Ag1 Cu2 Mg1 in P4/mmm, tetragonal (at the lattice parameters of MgRhCu₂) was studied in DFT-r2SCAN, where its electrical resistivity at 300 K equals 3 uOhm cm.
Within DFT-PBEsol, Ga5 N2 P3 in R3m, rhombohedral (remark: without LO-TO splitting) is found to have a top zone-centre optical mode of 615 cm⁻¹.
Ge1 O6 Ru2 in P3̄1m, trigonal (at the lattice parameters of PbRu₂O₆) was studied in DFT-PBEsol, where its frequency of the lowest Γ-point optical mode (negative values denote imaginary frequencies) equals -186.5 cm⁻¹.
Within DFT-HSE06, FrRb3Br4 in Cmmm is found to have a calculated min. direct gap of 5.191 eV.
Within DFT-PBEsol, As2 Ca2 K1 Rb1 in P4mm, tetragonal is found to have a conduction-band effective mass of 0.23 m0.
Within BEEF-vdW, ZrPt2S2Te4 in P3m1 (+0.75% biaxial strain in the (0001) plane) is found to have an atomic volume of 26 Å3/atom.
Ga1 Mn1 Sn1 in I4mm, tetragonal (+1.5% (001) biaxial strain, out-of-plane dimension fixed) was studied in DFT (LDA), where its total magnetic moment per atom equals 0.0 μ_B/atom.
Cs2YbCl4 in I4/mmm was studied in DFT-r2SCAN (remark: without LO-TO splitting), where its top zone-centre optical mode equals 247 cm⁻¹.
Hg5 S4 Te1 in I4̄m2, tetragonal (at the lattice parameters of Cd₅S₄Te) was studied in DFT-PBEsol, where its calculated VBM–CBM gap equals 0.0 eV.
Within DFT-HSE06, C4 Nb3 Ti1 in Pm3̄m, cubic (at the lattice parameters of Nb₃CrC₄) is found to have a frequency of the lowest Γ-point optical mode (negative values denote imaginary frequencies) of 230.1 cm⁻¹.
Au6 Sc1 Zr1 in P4/mmm, tetragonal was studied in DFT-r2SCAN, where its density of states within about 0.2 eV of the Fermi energy equals 0.794 states/eV per atom.
MnP-type NiSi in Pnma was studied in rev-vdW-DF2, where its density of states within about 0.2 eV of the Fermi energy equals 0.281 states/eV per atom.
Within r²SCAN+D3(BJ), montroydite (HgO) is found to have an energy relative to the P3221 phase of -2.67 meV per atom.
Within SevenNet-0 (machine-learned potential), C1 N1 O1 Rb1 in R3m, rhombohedral is found to have a ΔHf of -1.1 eV atom⁻¹.
Within DFT-HSE06, half-Heusler TiNiGe is found to have a calculated VBM–CBM gap of 0.9 eV.
Al1 As4 In3 in Pm, monoclinic was studied in DFT-r2SCAN (remark: without LO-TO splitting), where its top zone-centre optical mode equals 339 cm⁻¹.
Within GFN1-xTB (tight binding), Pt3Se8 in R-3 is found to have an atomic volume of 19 Å3/atom.
Ba2SbAsO6 in Fm-3m was studied in MACE-MPA-0+D3(BJ) (machine-learned potential), where its ΔHf equals -2.2 eV atom⁻¹.
Within DFT-HSE06, Nb2RuCu in P4/mmm is found to have a Debye temperature (elastic) of 346.4 K.
Within DFT-r2SCAN, Ge2 Mo1 Si2 Ti1 in Amm2, orthorhombic is found to have a density of states within about 0.2 eV of the Fermi energy of 0.393 states/eV per atom.
Within CHGNet 0.3.0 (machine-learned potential), F6 Ni1 Rh1 in R3̄, rhombohedral is found to have a frequency of the lowest Γ-point optical mode (negative values denote imaginary frequencies) of 90.48 cm⁻¹.
Ag1 Al1 Mg2 Se4 in I4̄2m, tetragonal ((001) plane strained biaxially by +2.4%) was studied in HISS, where its atomic volume equals 26 Å3/atom.
Zn7S5Te2 in R3m was studied in Stillinger-Weber (force field), where its elastic constant C44 equals 26.39 GPa, its Poisson's ratio from the Hill-averaged bulk and shear moduli equals 0.346, its aggregate compressional wave velocity VP equals 5.800 km s⁻¹, its transverse sound velocity vt of the polycrystalline aggregate equals 2.811 km s⁻¹ and its Debye temperature (elastic) equals 333.1 K.
Cr3Si-type Nb₃Rh was studied in PET-OMat-S (machine-learned potential), where its frequency of the lowest Γ-point optical mode (negative values denote imaginary frequencies) equals 117.3 cm⁻¹.